the reaction SiCl3I* → SiCl3* + I* on Si-terminated NbSi2(10-12) by r2SCAN+rVV10//rev-vdW-DF2 (remark: the same calculation in rev-vdW-DF2 missed its lab check) => activation barrier from the adsorbed reactant 0.31 eV, energy of the transition state relative to the gas-phase reactant -0.25 eV
β-Si3N4 (P6_3/m, no. 176), Ti dopant on a Si site next to Si on the N site (Ti_Si–Si_N), charge +3, Cs symmetry, local vibrational mode: the 3rd highest of 4, mostly of atoms other than the defect's Si, in a phonon gap by DFT (r2SCAN) (remark: its lab check passed, but had no case like this) => harmonic wavenumber 797 cm-1
coincidence interface of Ir(111) with bcc Ta(110), surface cell ratio 6:5, misorientation 19.5°, Ta strain ε1 = 0.8%, ε2 = -1.3% by DFT (PBEsol) (remark: not checked against measurements; an idealized interface) => work of cleaving inside the Ir, leaving its interfacial layer attached 4.05 J/m²
a-InGaZnO (In:Ga:Zn = 3:2:1) with one O atom replaced by N, on O site, pre-defect bond distances to Ga/Zn/In = 1.82/1.88/2.14 Å by hybrid DFT (HSE06) (remark: a learned potential made the glass; not checked against measurements, and a related check on crystals missed; the RPA puts such levels lower in energy; one site in one model) => transition level below conduction band (+1/-1) -0.03 eV
CHC adsorbed on the (100) face of CoSi terminated by both cobalt and silicon and already bearing 12.8 silicon adatoms per square nanometer, in-plane cell area 1.17 nm² by optB88-vdW//rev-vdW-DF2 (remark: the same calculation in rev-vdW-DF2 missed its lab check on clean surfaces) => formation energy (against CH4(g) and H2(g)) 3.27 eV, change in adsorption energy from the clean surface (positive if weaker) 0.05 eV
N2H4 adsorbed on fluorinated α-Al2O3(0001), with 15.3 bridging F per nm², coverage 0.73 per nm², intact by r2SCAN+rVV10 (remark: not checked against measurements) => adsorption energy (negative if bound) -0.28 eV
initially bare Ag(111), after adsorbing 10.4 I per nm², removal of one surface atom as AgI(g), 0.86 nm² cell by RPBE//r2SCAN+rVV10 (remark: not checked against measurements; a rebuilt layer, which a real surface needn't reach; an upper bound) => removal energy (at the easiest site found, with any ligands taken from the surface) 0.93 eV
gas-phase reaction In(NEtMe) → InH + MeN=CHMe by r2SCAN-D4//PBE0-D3(BJ) (remark: not checked against measurements; the saddle lies below the separated products) => activation enthalpy at 298 K (one step) 107.2 kJ/mol
the aqueous equilibrium [MoO2(OH)2(H2O)] + C2H5NO2 ⇌ [MoO2(C2H4NO2)(OH)(H2O)] + H2O, ligand, in any protonation state: glycinate by PBE0-D3(BJ)/SMD//B3LYP-D4 with no outer waters (remark: not checked against measurements, and ωB97M-V/SMD's mean absolute error on binding constants is 8.1 log units) => log10 of the equilibrium constant at 25 °C 2.9
RuCl2(CO)3/RuAl(100) (Al-terminated) by rev-vdW-DF2 (remark: some starts fell apart, so it may be short-lived) => shortest bond from adsorbate Ru to surface Al 2.78 Å, shortest bond from adsorbate O to surface Al 2.10 Å, shortest bond from adsorbate Cl to surface Al 2.33 Å, longest Ru-C bond length within the adsorbate 1.98 Å, longest C-O bond length within the adsorbate 1.20 Å, longest Ru-Cl bond length within the adsorbate 2.59 Å
amorphous In-Ga-Zn-O (In:Ga:Zn = 4:1:1), O atom (neighbours In at 2.05 Å (which has 5 O), In at 2.07 Å (5 O), In at 2.14 Å (4 O); 2.44 Å from the defect) at an O vacancy (charge 0; the missing O was bonded to 4 In; nearest metals In at 1.6 Å, In at 2.0 Å, In at 2.2 Å, In at 2.6 Å and Ga at 3.7 Å), spectral broadening 1 eV, measured ZnO peak used as the energy calibration standard by r2SCAN with half a core hole (remark: not checked against measurements; a learned potential made the glass; it may ionize in a larger cell) => peak cross-section of the O K-edge absorption (1st of 5 peaks) 1.11 Mb, peak cross-section of the O K-edge absorption (2nd of 5 peaks) 0.88 Mb, peak cross-section of the O K-edge absorption (3rd of 5 peaks) 0.67 Mb, peak cross-section of the O K-edge absorption (4th of 5 peaks) 0.59 Mb, peak cross-section of the O K-edge absorption (5th of 5 peaks) 0.42 Mb
gaseous Zr(MeCp), name: (methylcyclopentadienyl)zirconium by ωB97X-D3(BJ) (remark: a ground state's spin is unsure) => Hirshfeld charge on the Zr atom 0.15 e, Hirshfeld charge on the methylcyclopentadienyl ligand -0.14 e, Hirshfeld spin population on the Zr atom 2.59, Hirshfeld spin population on the methylcyclopentadienyl ligand 0.41
(0001) face of alpha-quartz SiO2 bearing 9.7 geminal silanols per square nanometer, etch step (*O)Si(OH)3 + H2O(g) → *OH + Si(OH)4(g) (H2O breaking the last Si-O back bond, with a neighbouring group of the surface as the proton's relay; once the site has reacted with 1 H2O), simulation cell of 1.44 nm² by r2SCAN+rVV10 (remark: this method missed its lab check on barriers; a higher saddle may lie on the way) => activation barrier (from the adsorbed state) 1.70 eV, transition-state energy (relative to the separated reactants) 1.02 eV, reverse barrier (from the adsorbed products) 1.26 eV
P substituting for W at the coincidence interface of tetragonal WSi2(110) with Si-terminated 3C-SiC(111), one solute atom per 0.71 nm², matched at 4:9 surface cells, rotated by 0.2°, SiC strained by -1.7% and -2.5% by DFT (PBEsol) (remark: not checked against measurements; an idealized interface, with no sites tried inside the SiC) => segregation energy from a substitutional site in bulk WSi2 (negative if bound) (most stable site) -2.76 eV
monoclinic HfO2 (P2_1/c, no. 14), Ni dopant on a Hf site (Ni_Hf), charge -2, spin 1, about C1 symmetry, nucleus: Ni with 4 O at 1.97 to 2.20 Å, part of the defect and with the most spin by PBEsol on HSE06 geometries => net spin on the atom (in its Voronoi cell) 1.586 electrons
polar orthorhombic (Pca21) ZrO2 with Co on 9.38% of the cation sites and compensating vacancies on 4.69% of the O sites, stress-free, one quasi-random Zr29Co3O61 cell by hybrid DFT (HSE06) (remark: not checked against measurements) => mean optical permittivity 4.57
elementary step SiF* + H* → HF* + Si* on CoSi2(111) with Si termination by RPBE//rev-vdW-DF2 => activation barrier from the separately adsorbed reactants 2.32 eV
reaction Ru(Me-amd)2* → Ru(CH3NC(CH3)NCH2)(Me-amd)* + H* on Ru(0001), Me-amd: N,N'-dimethylacetamidinate by harmonic transition-state theory on optB88-vdW//rev-vdW-DF2 (remark: the same calculation in rev-vdW-DF2 missed its lab check on barriers) => log10 of the forward rate constant in s⁻¹ (200 °C) 8.7, log10 of the forward rate constant in s⁻¹ (300 °C) 9.5, log10 of the forward rate constant in s⁻¹ (400 °C) 10.0, log10 of the backward rate constant in s⁻¹ (300 °C, per site at unit coverages) 5.5
the first transition state in the aqueous cleavage of the Si-Ge bond of Si(GeH3)(OH)2-GeH3 (a cluster model of SiGe) by HF with acetic acid, 3 further explicit waters, etchant at 1 mol/L, its parts already together, associative path; at this point: Si-F forms and H transfer by ωB97M-V/SMD//B3LYP-D4 => Si-Ge Wiberg bond order (bond to the leaving group) 0.92, intrinsic atomic orbital charge on the central Si 1.14 e, intrinsic atomic orbital charge on the leaving Ge 0.18 e, Si-F Wiberg bond order (forming bond) 0.17
amorphous In-Ga-Zn oxide (In:Ga:Zn = 10:1:1), O atom (of a hydroxyl; neighbours In at 2.15 Å (which has 6 O), In at 2.27 Å (5 O), In at 2.48 Å (6 O); H at 0.969 Å; 0.97 Å from the defect) at interstitial H (charge -1; as a hydroxyl; nearest metals In at 2.6 Å, Ga at 2.7 Å, In at 2.7 Å, In at 2.7 Å and In at 2.8 Å) by DFT (r2SCAN) (remark: such values missed their lab check; a learned potential made the glass; it may ionize in a larger cell; metals trap two of the electrons, and in HSE06 such forms are almost never as stable as charge +1) => quadrupole coupling C_Q of ¹⁷O -5.98 MHz, field-gradient asymmetry η 0.60
gaseous NiO2, name: nickel dioxide by ωB97X-D3(BJ) (remark: a ground state's spin is unsure) => Ni-O distance (center to ligand) 1.722 Å, O-Ni-O angle 180 degrees
adsorbate-free Cu(111), C atom (bonded to 3 H and O) of intact adsorbed SiMe3(OMe), adsorbed at a surface density of 1.14 × 10¹⁴ per cm² by PBEsol ΔSCF on r2SCAN+rVV10 geometries (remark: not checked against measurements) => core-level C 1s binding-energy shift (relative to C bonded to 3 H and O in gaseous SiMe3(OMe), after adding the adsorbate-free surface's work function) -1.15 eV
MgO (Fm-3m, no. 225), S dopant on an O site (S_O), energetically preferred configuration in each charge state by hybrid DFT (HSE06) (remark: the supercell may bias an open shell's anisotropy; a charge isn't stable at this strain; not checked against measurements) => transition level above the valence band top at +2% biaxial strain in the (001) plane in the most favourable orientation (+2/+1) 0.612 eV
H loss from cyclo[CH2CH2CH2CHCH]* to the surface, giving cyclo[CH2CH2CHCHCH]* + H*, on W(110) by harmonic transition-state theory on r2SCAN+rVV10//rev-vdW-DF2 (remark: the same calculation in rev-vdW-DF2 missed its lab check on barriers) => log10 of the forward rate constant in s⁻¹ (200 °C) 10.7, log10 of the forward rate constant in s⁻¹ (300 °C) 11.1, log10 of the forward rate constant in s⁻¹ (400 °C) 11.4, log10 of the backward rate constant in s⁻¹ (300 °C, per site at unit coverages) 6.4, log10 of the reaction probability per collision from the gas (300 °C) 0.0
anatase TiO2 supercell of 8 formula units with 1 Ti replaced by Sc and 1 Li added interstitially, minimum-energy configuration among those examined, at zero applied stress by HSE06 on r2SCAN+rVV10 geometries (remark: the same calculation in r2SCAN+rVV10 missed its lab check; these methods wrongly put other TiO2 phases below rutile) => energy relative to the rutile phase -105.3 meV per formula unit
tetragonal PbTiO3(001) film (space group P4mm) between two short-circuited RuO2-terminated SrRuO3(001) electrodes, thickness 13 cation planes, terminated by PbO, SrRuO3 in the cubic perovskite structure strained to match the ferroelectric, abrupt junctions, single-domain state by r2SCAN+rVV10 (remark: not checked against measurements) => out-of-plane strain in the film's middle (relative to the bulk at the same in-plane lattice) -3.4 %, mean out-of-plane polar cation-anion offset in the bulk 0.41 Å
K–Ga pair (neutral atoms, isolated), collision: head-on, energy: CM frame, electronic state: lowest found by scalar-relativistic PBE0 (remark: not checked against measurements) => distance of closest approach (at 1000 eV) 0.518 Å, distance of closest approach (at 3000 eV) 0.3468 Å
NiSi (Pnma, no. 62), F dopant on a Si site (F_Si) by LAK + defect scattering theory (remark: not checked against measurements) => residual resistivity in the dilute limit (averaged over directions) 29.0 μΩ cm per at.%
Ru2Si (Pnma), free-standing 0.4 nm thick (010) film, 2 atomic layers by DFT (r2SCAN) => density of states at the Fermi level 0.378 states/(eV atom)
Na interstitial in a-Nb2O5, εF = Eg/2, referenced to the VBM by DD-PBE0 on r2SCAN geometries (remark: not checked against measurements; a learned potential made the glass) => most stable charge state 1 e
AlH2Cl/Al3Ti(110) (Al-terminated) by detailed balance with unit sticking on RPBE//rev-vdW-DF2 (remark: the same calculation in rev-vdW-DF2 missed its lab check on binding energies) => log10 of the desorption rate constant in s⁻¹ (200 °C) 2.6, log10 of the desorption rate constant in s⁻¹ (300 °C) 5.0, log10 of the desorption rate constant in s⁻¹ (400 °C) 6.8
silyl-transfer reaction CuCl + Si2Cl6 → Cu(SiCl3) + SiCl4 in the gas phase by CCSD(T)//ωB97X-D3(BJ) (remark: not checked against measurements; its basis overbinds saddles with such heavy atoms, so the barrier is probably too low) => activation enthalpy at 298 K (from separated reactants, singlet path) -15.0 kJ/mol